Computed values

derived from HSE06, and from the study of self-trapping (r²SCAN, with the carrier's self-interaction removed) predicts that ordered Rb₀.₅Li₀.₅O (P2₁/c, #14) has a calculated band gap Eg less the depth of the STH state of 1.46 eV.
derived from HSE06, and from the study of self-trapping (r²SCAN, with the carrier's self-interaction removed) predicts that LiN3 (C2/m) has a calculated band gap Eg less the depth of the STH state of 3.13 eV.
derived from HSE06, and from the study of self-trapping (r²SCAN+rVV10, with the carrier's self-interaction removed) gives Zn7AlOF15 (Pmm2) a calculated band gap Eg less the depth of the STH state of 1.64 eV.
derived from HSE06, and from the study of self-trapping (r²SCAN, with the carrier's self-interaction removed) predicts that Ba₄Nb₂O₁₇Rb₄TiW (P1, #1) has a calculated band gap Eg less the depth of the STH state of 2.72 eV.